{"compound": "OH-terminated amorphous HfO2 (6.7 OH nm⁻²)", "system": "surface Hf atom (bonded to 6 O, and to F of the adsorbate; 3.3 Å below the adsorbate-free surface's top heavy atom) beside intact adsorbed CH3F, adsorbate coverage of 0.84 per nm²", "method": "PBEsol ΔSCF on r2SCAN+rVV10 geometries", "remark": "its lab check passed, but had no case like this; one small patch, and a learned potential made the glass; its calibration, in a metal, may not carry over; less sure for a transition metal in a compound", "core-level Hf 4f7/2 binding energy (from the vacuum level of the adsorbate-free surface, calibrated to one measured line) [eV]": 20.50}
{"compound": "COOH on Rh(211) with 5.6 preadsorbed Cl atoms per nm²", "system": "periodic surface cell of 1.07 square nanometres", "method": "RPBE//rev-vdW-DF2", "remark": "the same calculation in rev-vdW-DF2 missed its lab check on clean surfaces; the layer rearranges into a higher form than its reference, and a lower one may exist", "formation energy (against H2O(g), CH4(g) and H2(g)) [eV]": 2.78, "change in adsorption energy from the clean surface (positive if weaker) [eV]": 1.09}
{"compound": "amorphous HfO2 sandwiched between TaN(001) electrodes with 4.8 additional O atoms/nm²", "system": "Ta atom (bonded to 1 H at 1.75 Å and 5 N at 2.13 to 2.34 Å; bonded to the added H; 4.5 Å into the electrode from the electrode's other outer plane) at interstitial H (3.2 Å into the electrode from the electrode's outer plane) in a stack", "method": "PBEsol ΔSCF on r2SCAN geometries", "remark": "atoms' shifts narrowly missed their lab check; one small model of the interface; the stack has a lower, rebuilt form", "difference of the Ta 4f binding energy from that of gaseous TaF5 (the solid's counted from the Fermi level, and the gas's from the vacuum level) [eV]": -11.51, "core-level Ta 4f binding-energy shift (relative to the mean line inside the electrode without the defect) [eV]": -0.12, "initial-state part of the Ta 4f shift (relative to the mean line inside the electrode without the defect) [eV]": -0.24, "final-state (screening) part of the Ta 4f shift (relative to the mean line inside the electrode without the defect) [eV]": 0.12}
{"compound": "bixbyite In2O3", "space_group": "Ia-3", "system": "point defect As_O, charge +2, spin 1/2, about C1 symmetry, nucleus: In with 4 O at 2.06 to 2.17 Å and 1 As at 2.43 Å, 2.43 Å from the atom with the most spin", "method": "DD-PBE0 on HSE06 geometries", "remark": "this charge is never the stable one", "quadrupole coupling eQVzz/h of ¹¹⁵In [MHz]": -181, "net spin on the atom (in its Voronoi cell) [electrons]": 0.005}
{"compound": "step MoI4* + Si* → MoI3* + SiI* on Si-terminated Mo3Si(110) at a pre-existing Si coverage of 17.7 per nm²", "system": "periodic surface cell of 1.35 square nanometres", "method": "RPBE//rev-vdW-DF2", "remark": "the surface itself rearranges; the search may have missed a lower arrangement of the layer; the path may rise further; only an estimate, as no saddle converged", "activation barrier from the separately adsorbed reactants [eV]": 0.73, "reverse activation barrier from the separately adsorbed products [eV]": 2.25}
{"compound": "silanol-terminated SiO2 (α-cristobalite, (101) face) with 4.9 single ≡Si–OH sites per nm²", "system": "C atom (in C8H17N2Ni; bonded to H, N and 2 C; C-N 1.47 Å, C-C 1.52 to 1.53 Å) of the adsorbed product of the step O-H* + Ni(iPr-amd)2 → O-Ni(iPr-amd)* + HiPr-amd (iPr-amd = N,N'-diisopropylacetamidinato), adsorbate coverage of 0.61 per nm²", "method": "PBEsol ΔSCF on r2SCAN+rVV10 geometries", "remark": "its lab check passed, but had no case like this; the product may have lower forms", "core-level C 1s binding energy (from the vacuum level of the adsorbate-free surface, calibrated to one measured line) [eV]": 291.41}
{"compound": "hydroxylated rutile SnO2(110), with 4.7 terminal OH and 4.7 bridging OH per nm²", "system": "reaction OH* + H2O2 → OOH* + H2O (surface group's replacement), 1.29 nm² cell", "method": "transition-state theory on HSE06-D3(BJ)//r2SCAN+rVV10", "remark": "not checked against measurements; a lower path may exist; sensitive to the slab's thickness", "log10 of the rate constant of crossing the barrier in s⁻¹ (from the adsorbed state, 300 °C)": 2.0, "log10 of the rate constant of crossing the barrier in s⁻¹ (from the adsorbed state, 400 °C)": 3.5}
{"compound": "unsupported orthorhombic GeO2(001) film (α-PbO2 type, Pbcn, 6 cation layers)", "system": "planes indexed in a 4.3 × 5.3 × 4.8 Å lattice, (2×1) surface mesh, loading of 5 H2O/46 Å² on each face", "method": "r2SCAN on r2SCAN+rVV10 geometries", "remark": "the same calculation in r2SCAN+rVV10 missed its lab check", "surface energy (mean of both faces, relative to the crystal and free H2O at 0 K) [J/m2]": -0.69, "energy change from the bare film (per H2O taken up, negative if favorable) [eV]": -1.211}
{"compound": "model 2 of the amorphous SiO2/amorphous InGaZnO4 heterostructure", "system": "O atom (bonded to 1 Ga at 1.93 Å, 1 Zn at 2.07 Å and 2 In at 2.14 to 2.31 Å; 3.2 Å from the defect's centre; 3.2 Å into the amorphous InGaZnO4 from the interface) at an O vacancy with added Cl (charge +1; 6.4 Å into the amorphous InGaZnO4 from the interface) in a stack", "method": "r2SCAN ΔSCF on HSE06 geometries", "remark": "atoms' shifts narrowly missed their lab check; one small model of the interface; includes a wider rearrangement of the stack", "core-level O 1s binding-energy shift (relative to the mean line inside the amorphous InGaZnO4 without the defect) [eV]": 1.00}
{"compound": "one chlorine atom introduced into the amorphous Ru70Ta30 structure", "system": "averaged over cells, tunneling neglected", "method": "r2SCAN + harmonic transition-state theory", "remark": "not checked against measurements; a most stable site has a host atom moved to another place, and a lower one may have been missed; an unconverged hop may be higher; for H in metallic glasses such barriers are mostly above the measured ones; a learned potential made the glass; may be off by several orders of magnitude", "log10 of the diffusivity in m²/s (25 °C)": -40.4, "log10 of the diffusivity in m²/s (100 °C)": -33.7, "log10 of the diffusivity in m²/s (400 °C)": -21.8}
{"compound": "Si(100)-(2×1), with one H on each dimer atom", "system": "reaction Si-H* + Al2Me6 → Si-Al2Me5* + CH4 (ligand exchange on a hydrogen-ended surface), 1.18 nm² cell", "method": "rev-vdW-DF2//r2SCAN+rVV10", "remark": "not checked against measurements", "adsorption energy before reaction (negative if bound) [eV]": -0.52, "reaction energy (from the separated reactants to the separated products) [eV]": -0.89, "reaction energy (from the separated reactants to the adsorbed products, before desorption) [eV]": -1.07, "desorption energy of the gaseous product [eV]": 0.18}
{"compound": "vacant O site near the interface of orthorhombic-phase Hf0.5Zr0.5O2(100) on amorphous Al2O3", "system": "5.1 Å into the amorphous Al2O3 from interface 2, at a site bonded to 3 Al, Fermi level at the VBM of orthorhombic Hf0.5Zr0.5O2, against O2 molecules", "method": "r2SCAN", "remark": "one site in one model; not checked against measurements", "formation energy (charge +1) [eV]": 4.26, "formation energy (charge 0) [eV]": 6.73}
{"compound": "Ni3Si", "space_group": "Pm-3m", "system": "L12 structure, in tension along [110], other stresses relaxed", "method": "r2SCAN", "remark": "not checked against measurements; approximate; only a few wavevectors were tested", "true stress at the first instability (by a soft phonon) [GPa]": 9.35, "engineering tensile strain at the first instability [%]": 3.7}
{"compound": "anatase (TiO2)", "system": "point defect N_O, total magnetization (μB): 0 for q = +1, 1 for q = 0, metastable minimum for q = +1", "method": "HSE06", "remark": "one charge is never the lowest (negative U); a lower electronic state was found; such values missed their lab check", "relaxation energy (charge +1, from the geometry of charge 0) [eV]": 0.83, "Huang Rhys factor (charge +1, from the geometry of charge 0)": 17, "effective phonon energy (charge +1, along the +1/0 configuration coordinate) [meV]": 41, "relaxation energy (charge 0, from the geometry of charge +1) [eV]": 1.01, "Huang Rhys factor (charge 0, from the geometry of charge +1)": 19, "effective phonon energy (charge 0, along the +1/0 configuration coordinate) [meV]": 48}
{"compound": "alpha-Al2O3", "space_group": "R-3c", "system": "La_Al-Y_Al complex, charge +1, spin 1/2, about C1 symmetry, nucleus: O with 4 Al at 1.82 to 1.98 Å, 2.76 Å from the atom with the most spin", "method": "HSE06", "net p spin on the atom (in its PAW sphere) [electrons]": 0.017}
{"compound": "the reaction AlH2(N(CH3)3)* → AlH2* + N(CH3)3* on Al/Ru-terminated RuAl(110)", "method": "harmonic transition-state theory on r2SCAN+rVV10//rev-vdW-DF2", "remark": "the same calculation in rev-vdW-DF2 missed its lab check on barriers; the slab's lower magnetic state isn't used", "log10 of the forward rate constant in s⁻¹ (200 °C)": -6.1, "log10 of the forward rate constant in s⁻¹ (300 °C)": -2.8, "log10 of the forward rate constant in s⁻¹ (400 °C)": -0.5, "log10 of the backward rate constant in s⁻¹ (300 °C, per site at unit coverages)": 2.5}
{"compound": "non-crystalline Ga-Zn oxide of metal composition Ga:Zn = 2:1", "system": "Ga atom (with a share of the trapped electrons; neighbours O at 1.85, 1.88 and 1.97 Å; nearest metal Ga at 2.65 Å; 1.42 Å from the defect) at an O vacancy (charge 0; the missing O was bonded to 2 Ga and 1 Zn; nearest metals Ga at 1.4 Å, Ga at 1.5 Å, Zn at 2.1 Å, Zn at 3.1 Å and Ga at 3.1 Å)", "method": "LAK ΔSCF on r2SCAN geometries", "remark": "not checked against measurements; a learned potential made the glass", "core-level Ga 2p binding-energy shift (relative to its element's mean in the defect-free film) [eV]": -0.37}
{"compound": "NbCl5 on the CH3-modified NbSi2(10-12) slab (silicon termination, initial CH3 surface density 6.5 per nm²)", "system": "periodic surface cell of 1.53 square nanometres", "method": "RPBE//rev-vdW-DF2", "remark": "the same calculation in rev-vdW-DF2 missed its lab check on clean surfaces; the surface itself rearranges; includes a transfer of charge that depends on the cell, and is probably overstated; it may split as it lands; may include a further rebuilding of the surface; the clean surface was searched harder than the layer; it binds differently on the clean surface", "change in adsorption energy from the clean surface (positive if weaker) [eV]": 0.77}
{"compound": "amorphous Ga-Zn oxide (Ga:Zn = 1:2)", "system": "O atom (bonded to 2 Ga and 1 Zn; 2.86 Å from the defect) at an O vacancy holding one H (charge -1; as H on metal; the missing O was bonded to 1 Ga and 2 Zn; nearest metals Zn at 1.3 Å, Zn at 2.0 Å, Ga at 2.7 Å, Ga at 3.2 Å and Ga at 3.4 Å)", "method": "r2SCAN", "remark": "such values missed their lab check; a learned potential made the glass; metals trap two of the electrons, and in HSE06 such forms are almost never as stable as charge +1", "quadrupole coupling C_Q of ¹⁷O [MHz]": 5.80, "field-gradient asymmetry η": 0.53}
{"compound": "SiHCl3* dissociating to SiCl3* and H* on δ-Ni2Si(100) (b < a < c), Ni-terminated and precovered with 22.9 Ni/nm²", "system": "periodic surface cell of 1.05 square nanometres", "method": "harmonic transition-state theory on rev-vdW-DF2", "remark": "this method missed its lab check on clean surfaces' barriers; the saddle is mainly another motion than the bond's breaking; may be too fast, as any rise to the separated fragments isn't counted", "log10 of the reaction probability per collision from the gas (300 °C)": 0.0}
{"compound": "cubic Y2O3", "system": "point defect Zn_Y, charge +1, spin 1, on the Y site with 6 O at a mean 2.28 Å, about C2 symmetry, nucleus: Y with 6 O at 2.23 to 2.36 Å, 2.36 Å from the atom with the most spin, mean of 2 alike", "method": "DD-PBE0 on HSE06 geometries", "remark": "a lower, rearranged state exists; the isotropic part lacks core polarization", "isotropic ⁸⁹Y hyperfine coupling a [MHz]": 2.54, "axial ⁸⁹Y hyperfine coupling b (A∥ = a + 2b) [MHz]": 0.14}
{"compound": "amorphous In-Ga-Zn-O (In:Ga:Zn = 1:2:1)", "system": "Ga atom (bonded to 4 O; 3.61 Å from the defect) at an O vacancy (charge +2; the missing O was bonded to 1 In, 1 Ga and 1 Zn; nearest metals Zn at 2.4 Å, Ga at 2.8 Å, In at 2.9 Å, Ga at 3.1 Å and Ga at 3.2 Å)", "method": "LAK on r2SCAN geometries", "remark": "such values missed their lab check; a learned potential made the glass", "quadrupole coupling C_Q of ⁷¹Ga [MHz]": 9.7}
{"compound": "elementary step HCOOH* → HCOO* + H* on the Ru(0001) surface precovered by 1.3 chd nm⁻²", "system": "1.59 nm² cell, chd: 1,3-cyclohexadiene", "method": "r2SCAN+rVV10//rev-vdW-DF2", "remark": "the same calculation in rev-vdW-DF2 missed its lab check on clean surfaces' barriers; the search may have missed a lower arrangement of the layer; any barrier to entering the layer is left out", "energy of the transition state relative to the gas-phase reactant [eV]": -0.79}
{"compound": "gas-phase ion-pair formation e⁻ + LaH(NMe2)2 → La(NMe2)2⁺ + H⁻ + e⁻", "method": "r2SCAN-D4//ωB97X-D3(BJ)", "remark": "not checked against measurements", "thermochemical threshold energy at 0 K [eV]": 6.73}